Cs2NiRh2Se4 (Fmmm) / r²SCAN+rVV10 / E_form -0.74 eV per atom
Mg4GeSe6 (Cc) / r²SCAN+rVV10 / E_form -1.12 eV per atom
Y6PaO12 (R-3, no. 148) / r2SCAN meta-GGA / E_form -3.77 eV per atom
CsBSe2 (C2/c, no. 15) / r²SCAN+rVV10 / E_form -0.79 eV per atom
InGa2 (Cmmm, no. 65) / r2SCAN meta-GGA / E_form 0.12 eV per atom
Y5Ga2Te (I4/mcm, no. 140) / r2SCAN meta-GGA / E_form -0.78 eV per atom
Na3Pb2PaTe6 (C2/m) / r²SCAN+rVV10 / E_form -0.93 eV per atom
TlAuThTe3 (Cmcm, no. 63) / r²SCAN+rVV10 / E_form -0.87 eV per atom
InTi2F8 (Immm) / r²SCAN+U / E_form -3.22 eV per atom
NaUBr5 (C2/c, no. 15) / r²SCAN+U / E_form -1.63 eV per atom
Pb5S2I6 (C2/m, no. 12) / r²SCAN+rVV10 / E_form -0.72 eV per atom
Pt9Zn2Ga (P4/mmm, no. 123) / r2SCAN meta-GGA / E_form -0.39 eV per atom